Simulation summary

Within r2SCAN, an O atom (bonded to 2 Ga and 2 Zn; to 2 Ga and 1 Zn without the defect; 3.19 Å from the defect) at an O vacancy (charge 0; the missing O was bonded to 1 In and 2 Ga; nearest metals Ga at 1.6 Å, In at 1.7 Å, Ga at 2.5 Å, Zn at 3.0 Å and Ga at 3.5 Å) in a-InGaZnO4 (low density, 5.53 g/cc) (remark: not checked against measurements; a learned potential made the glass; with the core hole its sign may differ) is found to have an initial-state chemical shift of the O 1s binding energy from its mean in the defect-free film of 0.16 eV and an initial-state O 1s core-level binding energy shift relative to the same atom in the defect-free structure of -0.14 eV.